First-principles data

Within HSE06 ΔSCF, an O atom (bonded to 1 Si at 1.62 Å and 2 Hf at 2.21 to 2.30 Å; 2.2 Å from the defect's centre; 5.3 Å into the amorphous HfSiO4 from the interface) at an O vacancy (charge 0; 5.7 Å into the amorphous HfSiO4 from the interface) in a stack of (001)Si/HfSiO₄ structure (remark: atoms' shifts narrowly missed their lab check; one small model of the interface) is found to have a XPS binding-energy shift of O 1s from the same atom's defect-free value of 0.04 eV. a single H atom inserted into amorphous Ru₇₂B₂₈ (mean of the supercells, without zero-point correction) was studied in RPBE on rescaled r²SCAN geometries (remark: the same calculation in r2SCAN missed its lab check on diffusion barriers; for H in metallic glasses such barriers are mostly above the measured ones; a learned potential made the glass), where its permeation activation energy (per atom, referenced to gas-phase H₂) equals 0.79 eV and its E_a for diffusion equals 0.63 eV. the reaction CHCHCCHCH2CHC* → CCHCH2CHCCHC* + H* on Pt(111) was studied in optB88-vdW//rev-vdW-DF2 (remark: not checked against measurements), where its energy change of the surface reaction, each species adsorbed on its own equals 0.33 eV. cyclo[CH(SiH)CHCHCHCH]* -> cyclo[CH(Si)CHCHCHCH]* + H* on Si-terminated Mo₅Si₃(110) was studied in rev-vdW-DF2 (remark: not checked against measurements), where its energy change of the surface reaction, each species adsorbed on its own equals -0.21 eV. The reaction O-H* + Zr(NMe2)4 → O-Zr(NMe2)3* + HNMe2 (first ligand exchange) on Cl-treated α-Al₂O₃(0001) with 5.1 terminal Cl and 5.1 μ-OH per nm² (lateral cell area of 1.37 nm²) was studied in transition-state theory on ωB97M-V//r²SCAN+rVV10 (remark: r2SCAN+rVV10 missed its lab check on barriers; a higher saddle may lie on the way; a lower path may exist), where its log10 k_int (k_int in s⁻¹, from an intermediate) at 100 °C equals -33.9, its log10 k_int (k_int in s⁻¹, from an intermediate) at 200 °C equals -24.0, its log10 k_int (k_int in s⁻¹, from an intermediate) at 300 °C equals -17.6 and its log10 k_int (k_int in s⁻¹, from an intermediate) at 400 °C equals -13.0. a free-standing slab model of the anatase (I41/amd) TiO₂ (101) surface containing 6 cation layers (2×1 supercell, non-passivated, 1 Be_Ti and 1 V_O in each 39 Å² cell, dopants placed in the outermost cation layer) was studied in PBEsol on r²SCAN+rVV10 geometries (remark: not checked against measurements), where its solution energy (taking up wurtzite BeO and giving off rutile TiO2) equals 1.378 eV per Be and its dopant-induced shift in the vacuum-level step ΔE_vac (dopant side minus far side) equals 0.12 eV. Co diffusion along the Σ11 (113)[1-10] symmetric tilt grain boundary in fcc Cu was studied in r2SCAN (remark: this method missed its lab check), where its E_seg relative to the most stable bulk Cu site (negative = bound) equals 0.00 eV. Within ωB97M-V//ωB97X-D3(BJ), the gas-phase ligand exchange Rh(hfac)(CO)2 + SiH2Cl2 → RhH(CO)2 + SiHCl2OC(CF3)(CHC(CF3)(O)) (hfac: hexafluoroacetylacetonate) (remark: not checked against measurements; the saddle lies below the separated products) is found to have a Δ‡H at 298 K (singlet PES, referenced to separated reactants) of 79.2 kJ mol⁻¹.